First-principles data

With r2SCAN+rVV10, we obtain for F2NpO6P2 (#12) a mean Bader basin volume (Np) of 16.8 Å³, a mean Bader basin volume (P) of 2.8 Å³, a mean Bader basin volume (O) of 16.6 Å³ and a mean Bader basin volume (F) of 14.5 Å³.
With r²SCAN, we obtain for FeNbV (#38) a mean Bader basin volume (Nb) of 16.1 Å³, a mean Bader basin volume (V) of 12.4 Å³ and a mean Bader basin volume (Fe) of 14.6 Å³.
With r²SCAN, we obtain for CuPd2 (#139) a mean Bader basin volume (Pd) of 15.2 Å³ and a mean Bader basin volume (Cu) of 10.9 Å³.
With r²SCAN, we obtain for Pd3InP (P1) a mean Bader basin volume (Pd) of 17.5 Å³, a mean Bader basin volume (In) of 17.4 Å³ and a mean Bader basin volume (P) of 14.3 Å³.
With r2SCAN+rVV10, we obtain for Cd2Cs2STe2 (#12) a mean Bader basin volume (Cs) of 39.8 Å³, a mean Bader basin volume (Cd) of 22.6 Å³, a mean Bader basin volume (Te) of 49.3 Å³ and a mean Bader basin volume (S) of 33.3 Å³.
With r2SCAN+rVV10, we obtain for La3S8Tl3Zr (#166) a mean Bader basin volume (Tl) of 31.5 Å³, a mean Bader basin volume (La) of 21.4 Å³, a mean Bader basin volume (Zr) of 12.9 Å³ and a mean Bader basin volume (S) of 31.6 Å³.
With r²SCAN, we obtain for Mn3NPt antiperovskite a mean Bader basin volume (Mn) of 10.1 Å³, a mean Bader basin volume (Pt) of 23.5 Å³ and a mean Bader basin volume (N) of 9.7 Å³.
Calculations on Ge2Hf2IrRh (#26) with r²SCAN yield a mean Bader basin volume (Hf) of 13.5 Å³, a mean Bader basin volume (Rh) of 18.4 Å³, a mean Bader basin volume (Ir) of 21.0 Å³ and a mean Bader basin volume (Ge) of 15.9 Å³.
Calculations on CoMn3Rh12 (#123) with r²SCAN yield a mean Bader basin volume (Mn) of 9.8 Å³, a mean Bader basin volume (Co) of 10.1 Å³ and a mean Bader basin volume (Rh) of 14.8 Å³.
With r²SCAN, we obtain for Ag7Cu2 (#139) a mean Bader basin volume (Cu) of 12.5 Å³ and a mean Bader basin volume (Ag) of 17.0 Å³.
With r2SCAN+U, we obtain for MgMn6O12 (#9) a mean Bader basin volume (Mg) of 4.7 Å³, a mean Bader basin volume (Mn) of 7.2 Å³ and a mean Bader basin volume (O) of 12.4 Å³.
With r²SCAN, we obtain for Y3Zn3Zr2 (#71) a mean Bader basin volume (Y) of 17.6 Å³, a mean Bader basin volume (Zr) of 25.1 Å³ and a mean Bader basin volume (Zn) of 26.3 Å³.
With r²SCAN, we obtain for Ca2MgSr2 (#139) a mean Bader basin volume (Sr) of 29.0 Å³, a mean Bader basin volume (Ca) of 51.6 Å³ and a mean Bader basin volume (Mg) of 55.8 Å³.
Calculations on CrMn2Te6V (#146) with r2SCAN+rVV10 yield a mean Bader basin volume (Mn) of 12.7 Å³, a mean Bader basin volume (Cr) of 12.5 Å³, a mean Bader basin volume (V) of 12.4 Å³ and a mean Bader basin volume (Te) of 34.1 Å³.
Calculations on BiHgS4Sb (#12) with r2SCAN+rVV10 yield a mean Bader basin volume (Bi) of 23.3 Å³, a mean Bader basin volume (Hg) of 23.6 Å³, a mean Bader basin volume (Sb) of 21.7 Å³ and a mean Bader basin volume (S) of 26.9 Å³.
With r²SCAN, we obtain for Au4RhZn5 (#123) a mean Bader basin volume (Rh) of 16.6 Å³, a mean Bader basin volume (Au) of 19.8 Å³ and a mean Bader basin volume (Zn) of 11.1 Å³.
With r2SCAN+U, we obtain for CeCl8Na2Np (#2) a mean Bader basin volume (Na) of 9.6 Å³, a mean Bader basin volume (Ce) of 20.5 Å³, a mean Bader basin volume (Np) of 21.4 Å³ and a mean Bader basin volume (Cl) of 36.3 Å³.
Calculations on AcLa3O14Zr4 (#166) with r²SCAN yield a mean Bader basin volume (La) of 18.4 Å³, a mean Bader basin volume (Ac) of 20.7 Å³, a mean Bader basin volume (Zr) of 10.2 Å³ and a mean Bader basin volume (O) of 14.6 Å³.
Calculations on Ba2GdInS5 (#36) with r2SCAN+rVV10 yield a mean Bader basin volume (Ba) of 26.0 Å³, a mean Bader basin volume (Gd) of 16.9 Å³, a mean Bader basin volume (In) of 18.0 Å³ and a mean Bader basin volume (S) of 30.7 Å³.
Calculations on Cu2O (#63) with r²SCAN yield a mean Bader basin volume (Cu) of 14.1 Å³ and a mean Bader basin volume (O) of 11.0 Å³.
Calculations on ZnHSe (C2/m) with r2SCAN+rVV10 yield a mean Bader basin volume (Zn) of 13.9 Å³, a mean Bader basin volume (H) of 9.7 Å³ and a mean Bader basin volume (Se) of 33.8 Å³.
With r2SCAN+rVV10, we obtain for C12H14N10O (P-1) a mean Bader basin volume (C) of 8.0 Å³, a mean Bader basin volume (H) of 3.8 Å³, a mean Bader basin volume (O) of 19.6 Å³ and a mean Bader basin volume (N) of 15.7 Å³.
With r2SCAN+rVV10, we obtain for Cl8S9Ta4 (#107) a mean Bader basin volume (Ta) of 11.5 Å³, a mean Bader basin volume (S) of 24.3 Å³ and a mean Bader basin volume (Cl) of 32.1 Å³.
Calculations on CoErGe (#62) with r²SCAN yield a mean Bader basin volume (Er) of 15.4 Å³, a mean Bader basin volume (Co) of 15.5 Å³ and a mean Bader basin volume (Ge) of 20.7 Å³.